Computed values

cubic C4TaZr3 in #221 | the RPA on two polymorphs (on r2SCAN's orbitals) | E_RPA − E_RPA(other polymorph) 37 meV per atom